First-principles data

Calculations on Mg3Si4O10(O2) (Cc) with r2SCAN+rVV10 and r2SCAN (remark: signs depend on the cell's orientation) yield a piezoelectric constant e31 of 0.01 C/m2, a piezoelectric constant e32 of 0.00 C/m2, a piezoelectric constant e33 of 0.01 C/m2 and a piezoelectric constant e35 of 0.01 C/m2.
With r2SCAN, we obtain for SrCaB5O9Cl·H2O (P1) (remark: signs depend on the cell's orientation) a piezoelectric constant e21 of -1.59 C/m2, a piezoelectric constant e22 of 0.71 C/m2, a piezoelectric constant e23 of -0.70 C/m2, a piezoelectric constant e24 of 0.24 C/m2, a piezoelectric constant e25 of 0.09 C/m2 and a piezoelectric constant e26 of 0.16 C/m2.
Calculations on In2CuAgS4 (I-42m) with r2SCAN (remark: signs depend on the cell's orientation) yield a piezoelectric constant e14 of -0.30 C/m2 and a piezoelectric constant e36 of -0.21 C/m2.
Calculations on In2TeSe (P-6m2) with r2SCAN+rVV10 and r2SCAN (remark: signs depend on the cell's orientation) yield a piezoelectric constant e22 of 0.02 C/m2.
Calculations on soluble anhydrite (calcium sulphate) (P6_422) with r2SCAN (remark: signs depend on the cell's orientation) yield a piezoelectric constant e14 of 0.03 C/m2.
With r2SCAN+rVV10 and r2SCAN, we obtain for Hg2GeSe4 (I-4) (remark: signs depend on the cell's orientation) a piezoelectric constant e14 of 0.39 C/m2, a piezoelectric constant e15 of -0.02 C/m2, a piezoelectric constant e31 of -0.08 C/m2 and a piezoelectric constant e36 of 0.32 C/m2.
With r2SCAN+U+rVV10 and HSE06, we obtain for MnZrF6·5H2O (C2) (remark: signs depend on the cell's orientation) a piezoelectric constant e14 of 0.09 C/m2, a piezoelectric constant e16 of 0.05 C/m2, a piezoelectric constant e21 of -0.04 C/m2, a piezoelectric constant e22 of -0.03 C/m2, a piezoelectric constant e23 of -0.10 C/m2 and a piezoelectric constant e25 of -0.08 C/m2.
With r2SCAN+rVV10 and r2SCAN, we obtain for SnBa4Te5 (I4) (remark: signs depend on the cell's orientation) a piezoelectric constant e14 of 0.08 C/m2, a piezoelectric constant e15 of -0.13 C/m2, a piezoelectric constant e31 of -0.08 C/m2 and a piezoelectric constant e33 of -0.15 C/m2.
With r2SCAN, we obtain for ZnMg2O3 (Cc) (remark: signs depend on the cell's orientation) a piezoelectric constant e31 of 0.45 C/m2, a piezoelectric constant e32 of 0.45 C/m2, a piezoelectric constant e33 of -0.88 C/m2 and a piezoelectric constant e35 of 0.01 C/m2.
With r2SCAN+U and HSE06, we obtain for V4CrCuO12 (C2) (remark: signs depend on the cell's orientation) a piezoelectric constant e34 of 0.19 C/m2 and a piezoelectric constant e36 of -0.02 C/m2.
With r2SCAN+U and HSE06, we obtain for MoMn2CaBa4O12 (R3m) (remark: signs depend on the cell's orientation) a piezoelectric constant e15 of -0.09 C/m2, a piezoelectric constant e22 of 0.33 C/m2, a piezoelectric constant e31 of 0.56 C/m2 and a piezoelectric constant e33 of 1.24 C/m2.
With r2SCAN+U and HSE06, we obtain for FeNi3Se4 (P-43m) (remark: signs depend on the cell's orientation) a piezoelectric constant e21 of 0.01 C/m2, a piezoelectric constant e22 of 0.12 C/m2, a piezoelectric constant e23 of -0.07 C/m2, a piezoelectric constant e24 of 0.01 C/m2, a piezoelectric constant e25 of 0.14 C/m2 and a piezoelectric constant e26 of -0.19 C/m2.
With r2SCAN+rVV10 and r2SCAN, we obtain for AgCu3In4Te8 (P1) (remark: signs depend on the cell's orientation) a piezoelectric constant e21 of 0.00 C/m2, a piezoelectric constant e22 of 0.00 C/m2, a piezoelectric constant e23 of 0.00 C/m2, a piezoelectric constant e24 of 0.00 C/m2, a piezoelectric constant e25 of -0.04 C/m2 and a piezoelectric constant e26 of 0.03 C/m2.
Calculations on Co(IO3)2 (P21) with r2SCAN and HSE06 (remark: signs depend on the cell's orientation) yield a piezoelectric constant e34 of -0.82 C/m2 and a piezoelectric constant e36 of 0.07 C/m2.
Calculations on Ge3Si13 (P1) with r2SCAN (remark: signs depend on the cell's orientation) yield a piezoelectric constant e21 of 0.00 C/m2, a piezoelectric constant e22 of 0.00 C/m2, a piezoelectric constant e23 of 0.00 C/m2, a piezoelectric constant e24 of 0.00 C/m2, a piezoelectric constant e25 of 0.00 C/m2 and a piezoelectric constant e26 of 0.00 C/m2.
Calculations on 3R-zirconium dichloride with r2SCAN+rVV10 and r2SCAN (remark: signs depend on the cell's orientation) yield a piezoelectric constant e15 of 0.00 C/m2, a piezoelectric constant e22 of 0.04 C/m2, a piezoelectric constant e31 of 0.01 C/m2 and a piezoelectric constant e33 of 0.02 C/m2.
With r2SCAN+U and HSE06, we obtain for CoLi8O6 (P6_3cm) (remark: signs depend on the cell's orientation) a piezoelectric constant e15 of -0.05 C/m2, a piezoelectric constant e31 of -0.14 C/m2 and a piezoelectric constant e33 of -0.08 C/m2.
Calculations on TaMnMg2O6 (P1) with r2SCAN+U and HSE06 (remark: signs depend on the cell's orientation) yield a piezoelectric constant e21 of -0.21 C/m2, a piezoelectric constant e22 of -0.16 C/m2, a piezoelectric constant e23 of -0.20 C/m2, a piezoelectric constant e24 of -0.60 C/m2, a piezoelectric constant e25 of -0.21 C/m2 and a piezoelectric constant e26 of 0.10 C/m2.
With r2SCAN+rVV10 and r2SCAN, we obtain for SeS2 (C2) (remark: signs depend on the cell's orientation) a piezoelectric constant e14 of 0.01 C/m2, a piezoelectric constant e16 of -0.16 C/m2, a piezoelectric constant e21 of -0.16 C/m2, a piezoelectric constant e22 of 0.52 C/m2, a piezoelectric constant e23 of 0.07 C/m2 and a piezoelectric constant e25 of 0.03 C/m2.
Calculations on chalcopyrite NaPN2 with r2SCAN (remark: signs depend on the cell's orientation) yield a piezoelectric constant e14 of 0.38 C/m2 and a piezoelectric constant e36 of 1.61 C/m2.
With r2SCAN+rVV10 and r2SCAN, we obtain for Ba5OS4 (I4) (remark: signs depend on the cell's orientation) a piezoelectric constant e14 of -0.02 C/m2, a piezoelectric constant e15 of 0.02 C/m2, a piezoelectric constant e31 of -0.05 C/m2 and a piezoelectric constant e33 of 0.50 C/m2.
With r2SCAN+rVV10 and HSE06, we obtain for VC10N2H8F3 (I222) (remark: signs depend on the cell's orientation) a piezoelectric constant e14 of 0.14 C/m2, a piezoelectric constant e25 of -0.02 C/m2 and a piezoelectric constant e36 of -0.01 C/m2.
With r2SCAN+rVV10 and r2SCAN, we obtain for BaCaZnBi2 (Cmc21) (remark: signs depend on the cell's orientation) a piezoelectric constant e15 of 0.13 C/m2, a piezoelectric constant e24 of 0.25 C/m2, a piezoelectric constant e31 of 0.38 C/m2, a piezoelectric constant e32 of 0.53 C/m2 and a piezoelectric constant e33 of -0.71 C/m2.
Calculations on chalcopyrite copper iron sulfide with r2SCAN and HSE06 (remark: signs depend on the cell's orientation) yield a piezoelectric constant e14 of -0.03 C/m2 and a piezoelectric constant e36 of 0.09 C/m2.